We ran PBE0-D3(BJ)/SMD//B3LYP-D4 on the aqueous cleavage of the Ge-F bond of [GeF4-F]⁻ by water (3 further explicit waters, in pure water, associative path) (remark: this method missed its lab check) and found that its Gibbs energy of the reactant complex relative to the separated reactants (25 °C) is 20.8 kJ/mol, its Gibbs energy of the first transition state relative to the separated reactants (Ge-O forms, 25 °C) is 31.6 kJ/mol, its Gibbs energy of the first intermediate relative to the separated reactants (adduct, 25 °C) is -22.2 kJ/mol, its Gibbs energy of the second intermediate relative to the separated reactants (adduct, 25 °C) is -7.8 kJ/mol, its Gibbs energy of the third transition state relative to the separated reactants (Ge-F breaks and H transfer, 25 °C) is 32.8 kJ/mol and its Gibbs energy of the product complex relative to the separated reactants (25 °C) is -0.8 kJ/mol.